Calculated properties

compound, symmetry, functional, result
Sr2Ca2Mg2Sb2AsP, "Cm, monoclinic", DFT-HSE06, density 3.780 g/cm³; mean distance to the nearest neighbour 2.883 Å; lattice constant a 17.59 Å; lattice constant b 4.527 Å; lattice constant c 7.212 Å; β of the conventional cell 90.96 °
Mo3W5, "I-4m2, tetragonal", DFT-r2SCAN, density 15.84 g/cm³; mean distance to the nearest neighbour 2.738 Å; lattice constant a 4.475 Å; lattice constant c 12.63 Å; mean distance from the Mo site to its 8 nearest neighbours 2.738 Å
BaSrPd2Si2Ge4, "Amm2, orthorhombic", DFT-r2SCAN, density 6.357 g/cm³; mean distance to the nearest neighbour 2.669 Å; lattice constant a 6.362 Å; lattice constant b 6.370 Å; lattice constant c 10.11 Å; mean distance from Ba to its 18 nearest neighbours 3.453 Å
Ga4N2PAs, "Pmm2, orthorhombic", DFT-r2SCAN, density 5.379 g/cm³; mean distance to the nearest neighbour 2.119 Å; lattice constant a 3.561 Å; lattice constant b 7.136 Å; lattice constant c 5.015 Å; mean distance from the Ga site to its first shell of neighbours 2.164 Å